{"formula": "gas-phase reaction Al(EtCp)(CH3)2 → Al(EtCp) + C2H6", "xc": "ωB97M-V//PBE0-D3(BJ)", "remark": "not checked against measurements", "ΔH_298K of reaction [kJ/mol]": 51.3}
{"formula": "gas-phase silylation MoO2(acac)2 + Si2H6 → MoO2(SiH3)(acac) + SiH3OC(CH3)(CHC(CH3)(O))", "case": "acac: acetylacetonate", "xc": "PW6B95-D3(BJ)//ωB97X-D3(BJ)", "remark": "not checked against measurements; a species has a lower, rearranged form", "298 K reaction enthalpy [kJ/mol]": 54.9}
{"formula": "ligand redistribution MoO2I2(g) + AlH3(g) → MoH(O)2I(g) + AlH2I(g)", "xc": "PBE0-D3(BJ)//ωB97X-D3(BJ)", "remark": "not checked against measurements", "298 K reaction enthalpy [kJ/mol]": -15.9}
{"formula": "gas-phase abstraction Rh(acac)(cod) + OH → Rh(CH3C(O)CHC(CH2)O)(cod) + H2O", "case": "acac: acetylacetonate, cod: 1,5-cyclooctadiene", "xc": "r2SCAN-D4//ωB97X-D3(BJ)", "remark": "the same calculation in ωB97M-V missed its lab check on transition metals' reaction enthalpies", "298 K reaction enthalpy [kJ/mol]": -107.5}
{"formula": "gas-phase reaction AlH(CH3)Br → AlHBr + CH3", "xc": "rev-vdW-DF2//PBE0-D3(BJ)", "remark": "not checked against measurements", "ΔH_298K of reaction [kJ/mol]": 325.4}
{"formula": "the gas-phase reaction In(OMe)3 + NH3 → In(NH2)(OMe)2 + MeOH", "xc": "r2SCAN-D4//PBE0-D3(BJ)", "remark": "not checked against measurements", "ΔH_298K for the reaction [kJ/mol]": 14.0}
{"formula": "gas-phase reaction PtMe2(cod) + H2 → PtHMe(cod) + CH4", "case": "cod: 1,5-cyclooctadiene", "xc": "PBE0-D3(BJ)", "remark": "not checked against measurements", "ΔH_298K for the reaction [kJ/mol]": -53.5, "entropy of reaction, ΔS_rxn (T = 298 K, P = 1 bar) [J/(mol K)]": 29}
{"formula": "ligand redistribution TaBr5(g) + BH3(g) → TaHBr4(g) + BH2Br(g)", "xc": "PW6B95-D3(BJ)//ωB97X-D3(BJ)", "remark": "not checked against measurements", "298 K reaction enthalpy [kJ/mol]": 27.8}
{"formula": "the gas-phase protolysis AlF3 + HCOOH → Al(HCOO)F2 + HF", "xc": "PW6B95-D3(BJ)//ωB97X-D3(BJ)", "298 K reaction enthalpy [kJ/mol]": -37.6}
{"formula": "the gas-phase abstraction GeCl2 + H → GeCl + HCl", "xc": "ωB97M-V//ωB97X-D3(BJ)", "298 K reaction enthalpy [kJ/mol]": -25.6, "reaction Gibbs energy ΔrG at 100 °C and 1 bar [kJ/mol]": -34.0, "reaction Gibbs energy ΔrG at 200 °C and 1 bar [kJ/mol]": -36.0, "reaction Gibbs energy ΔrG at 300 °C and 1 bar [kJ/mol]": -37.8, "reaction Gibbs energy ΔrG at 400 °C and 1 bar [kJ/mol]": -39.3}
{"formula": "the gas-phase oxidative addition Ru(PhEt) + NH3 → RuH(PhEt)(NH2)", "case": "PhEt: ethylbenzene", "xc": "ωB97M-V//ωB97X-D3(BJ) (ωB97X-V for some structures)", "remark": "this method missed its lab check on transition metals' reaction enthalpies", "298 K reaction enthalpy [kJ/mol]": -156.6, "reaction Gibbs energy ΔrG at 100 °C and 1 bar [kJ/mol]": -94.6, "reaction Gibbs energy ΔrG at 200 °C and 1 bar [kJ/mol]": -77.7, "reaction Gibbs energy ΔrG at 300 °C and 1 bar [kJ/mol]": -61.0, "reaction Gibbs energy ΔrG at 400 °C and 1 bar [kJ/mol]": -44.4}
{"formula": "the gas-phase reaction HfCpCl3 + cyclo[NHSiH2NHSiH2] → Hf(cyclo[NSiH2NHSiH2])CpCl2 + HCl", "case": "second reactant: a molecular model of a silazane ring of two Si; surface modeled: silicon nitride", "xc": "r2SCAN-D4//ωB97X-D3(BJ)", "remark": "not checked against measurements; a structure keeps a stray imaginary mode", "298 K reaction enthalpy [kJ/mol]": 58.3}